Computed values

With RPBE, we obtain for the NH2/RuO2(110) adsorption system with a bare substrate (associative (non-dissociative) adsorption at 0.85 nm⁻²) (remark: the slab's magnetism is unchecked) a shortest interfacial N-Ru bond, adsorbate N to substrate Ru of 1.91 angstrom. Calculations on NO adsorbed on Ru(0001) precovered with 4.9 C2H5 per nm² (1.02 nm² cell) with rev-vdW-DF2 (remark: the layer has a lower arrangement that the search missed; the search may have missed a lower arrangement of the layer) yield a nearest-neighbour N_ads–Ru_surf distance of 2.01 angstrom and an internal N-O bond length of the adsorbate of 1.25 angstrom.